DFT-r2SCAN gives $\mathrm{N_{O}}$ (site 5 of 5) in Ba$_4$Zr$_2$HfTiO$_{12}$ [I4mm] (8.33% N) a total spin magnetic moment of the cell of 0.999 Bohr magnetons.
r²SCAN+D3(BJ)-ATM predicts that HfZrS$_4$ [P2/m] has a theoretical electronic band gap of 1.26 eV.